First-principles data

[PET-OMat-S (machine-learned potential)] HfZr3N4 (Cmmm): mean atomic volume = 12.0 Å3/atom
[PW91] Li2NiZrO4 (C2/m, monoclinic), -2.4% uniaxial strain along [010], other dimensions held: net magnetization = 0.25 μ_B/atom
[GGA-PBEsol] CoCu2 (I4/mmm, tetragonal): density ρ = 9.362 g/cm^3, average nearest-neighbor distance = 2.449 Å, a-axis length = 2.449 Å, unit-cell parameter c = 11.01 Å, average Co-site bond length (12 nearest neighbors) = 2.492 Å
[SevenNet-0 (machine-learned potential)] ScHfC2 (R-3m, rhombohedral): formation energy = -0.72 eV/atom
[GGA-PBE] PbCdS2 (P3m1, trigonal): mean atomic volume = 30.5 Å3/atom
[MACE-MPA-0 (machine-learned potential)] MgCd2PAs (P3m1, trigonal), +3.6% uniaxial strain along [11-20]: lowest zone-centre optic mode frequency (negative when imaginary) = 19.95 cm^-1
[MACE-MPA-0 (machine-learned potential)] ordered LiTa0.5Nb0.5O3 (R-3, rhombohedral): G_Hill = 95.41 GPa, polycrystalline Young's modulus (Hill) = 233.7 GPa, stiffness matrix element C11 = 266.2 GPa, stiffness matrix element C12 = 56.10 GPa, stiffness matrix element C13 = 94.56 GPa, stiffness matrix element C33 = 250.2 GPa
[rev-vdW-DF2] Ni2PCl (P4mm, tetragonal): density ρ = 4.688 g/cm^3, average nearest-neighbor distance = 2.259 Å, a-axis length = 3.486 Å, unit-cell parameter c = 5.356 Å, average Ni-site bond length (4 nearest neighbors) = 2.316 Å